Calculated properties

Pnma BaSi2O5(100) covered by Pnnm Pd2B(010) by r2SCAN+rVV10 (remark: this method failed a lab check: work of separation) -> interface separation energy 0.796 J m⁻²
P63/mcm Sc5Si3(10-10) covered by Pm-3m SmRh(110) by r2SCAN+rVV10 -> interface separation energy 2.67 J m⁻², shortest interfacial contact distance 2.34 Å, Φ(film) − Φ(substrate) -1.20 eV
Im-3m V(110) covered by Pm-3n Mo3Si(100), lattice match 3 by r2SCAN+rVV10 -> interface separation energy 5.37 J m⁻², shortest interfacial contact distance 2.19 Å, Φ(film) − Φ(substrate) -0.845 eV
Fm-3m MgO(100) on P-3m1 MgBe2N2(10-11) by r2SCAN+rVV10 -> interface separation energy 1.35 J m⁻², shortest interfacial contact distance 1.75 Å, interfacial dipole energy -0.941 eV